Simulation summary

Ti2VO4 (Fdd2), (311) surface; DFT (r2SCAN); surface formation energy 1.46 J/m^2
Cs$_2$RbYF$_6$ (Fm$\bar{3}$m, cubic), (111)-oriented surface, alternative termination; DFT (r2SCAN) (remark: perhaps lowered by a distortion); surface formation energy 0.59 J/m^2